Computed values

HSE predicts that Rh2CoGe in I4/mmm (on the lattice of Rh2CoSn) has an average DOS within approximately ±0.2 eV of the Fermi level of 0.298 states/eV per atom, a spin polarization around the Fermi energy of 4.30 % and a largest single-site spin moment (m_max) of 2.370 μ_B. GGA-PBEsol predicts that CoMgGe in P4/nmm, #129 (with the lattice vectors of CoGaGe) has an average DOS within approximately ±0.2 eV of the Fermi level of 0.645 states/eV per atom, a spin polarization around the Fermi energy of 14.28 % and a largest single-site spin moment (m_max) of 0.261 μ_B. r²SCAN gives CeLaCd3Pb3 in P-4m2, #115 (remark: doubtful) an average DOS within approximately ±0.2 eV of the Fermi level of 1.044 states/eV per atom. WC predicts that NiPd4Se in C2/m has an average DOS within approximately ±0.2 eV of the Fermi level of 0.947 states/eV per atom. PBEsol+SOC gives La2Y2In2O in I4/mmm, #139 (with the lattice vectors of La2Sc2In2O) (remark: doubtful: the average over energy may be far from the value at the Fermi level itself, and can even change the other way) an average DOS within approximately ±0.2 eV of the Fermi level of 0.699 states/eV per atom. PBEsol+SOC gives Ni2Ge in P6_3/mmc, #194 an average DOS within approximately ±0.2 eV of the Fermi level of 0.614 states/eV per atom. GGA-PBEsol gives Zr2TiRh3 in Immm, #71 (+3% axial strain in the [001] direction) an average DOS within approximately ±0.2 eV of the Fermi level of 0.441 states/eV per atom, a strain energy of 7.690 meV atom⁻¹ and a stress along the uniaxial loading direction (positive for tension) of 5.173 GPa. PBEsol+SOC predicts that CaIr5 in P6/mmm has an average DOS within approximately ±0.2 eV of the Fermi level of 1.286 states/eV per atom. MGGAC gives Ti4CoCu3 in Pmm2 an average DOS within approximately ±0.2 eV of the Fermi level of 0.697 states/eV per atom. mBEEF predicts that La2Ni4GaAl3 in P-4m2, #115 (with the lattice vectors of La2Pt4GaAl3) has an average DOS within approximately ±0.2 eV of the Fermi level of 0.903 states/eV per atom. rev-vdW-DF2 predicts that Sc3VIr4 in R-3m has an average DOS within approximately ±0.2 eV of the Fermi level of 1.001 states/eV per atom, a spin polarization around the Fermi energy of 59.12 % and a largest single-site spin moment (m_max) of 1.313 μ_B. GGA-PBEsol predicts that ZrPoTe in P6_3mc, #186 has an average DOS within approximately ±0.2 eV of the Fermi level of 0.359 states/eV per atom.